DFT results

orthorhombic FrCs3Br4Cl4 (Amm2, #38) was studied in r²SCAN, where its transverse speed of sound in a polycrystal equals 1.146 km/s and its elastic Debye temperature equals 109.0 K.